β-gallia, aluminum on the gallium site, tetrahedral Ga site, neutral, 1e20 defects/cm³, axes b < c < a | HSE06 (partly with r²SCAN force constants) + T-matrix and Boltzmann transport (remark: the same calculation in r2SCAN missed its lab check) | a-axis phonon thermal conductivity at 300 K: 12.0 W/mK | phonon thermal conductivity in the b direction at 300 K: 19.0 W/mK | lattice thermal conductivity perpendicular to the ab plane at 300 K: 16.0 W/mK
In-Ga-Zn oxide (amorphous, 2:1:2 metal atomic ratio), O atom (bonded to 3 In and 1 Zn; 3.95 Å from the defect) at an O vacancy holding two H (charge +2; as one H on metal and a hydroxyl; the missing O was bonded to 2 In and 2 Zn; nearest metals In at 2.2 Å, In at 2.6 Å, Zn at 2.7 Å, Zn at 3.0 Å and In at 3.8 Å) | DFT (r2SCAN) (remark: such values missed their lab check; a learned potential made the glass; the structure isn't a minimum in HSE06) | electric quadrupole coupling constant C_Q of the O-17 nucleus: -1.42 MHz | quadrupole asymmetry parameter η: 0.87
gaseous Mo(NH2)3⁺, cation of: triamidomolybdenum | ωB97M-V//ωB97X-D3(BJ) | GS spin multiplicity: 3
anosovite-type tantalum(V) nitride, antimony on the tantalum site, site 8f (6 × N, mean bond length 2.09 Å) | r²SCAN with HSE06 band edges | sole stable charge state: 0.00 e